Computed values

Q: What does PBEsol ΔSCF on r2SCAN+rVV10 geometries give for a Si atom (in C3H9OSi; bonded to O and 3 C) of reacted SiMe3(OMe) (split into C3H9OSi (on Si) and CH3 (on Si)) on Si(100)-p(2×2) (clean, buckled dimers) (coverage = 0.85/nm2) (remark: its lab check passed, but had no case like this; other products may be lower)?
A: The Si 2p3/2 core ionization energy (relative to the vacuum level of the surface with no adsorbate, calibrated using one experimental peak) is 105.86 eV and the ΔEB(Si 2p3/2) relative to the substrate line is 1.52 eV.

Q: What does PBEsol ΔSCF on r2SCAN+rVV10 geometries give for a surface Si atom (bonded to 3 Co and Si, and to Mo of the adsorbate; level with the adsorbate-free surface's top heavy atom; one of 2 alike) beside reacted Mo(CO)6 (split into C5MoO5 (on Co and Si) and CO (on Co)) on CoSi2(111) (bare, Si-Co-Si termination) (coverage = 0.91/nm2) (remark: its lab check passed, but had no case like this; other products may be lower)?
A: The Fermi-referenced Si 2p3/2 XPS binding energy calibrated to a single measured peak is 99.12 eV and the ΔEB(Si 2p3/2) relative to the substrate line is -0.46 eV.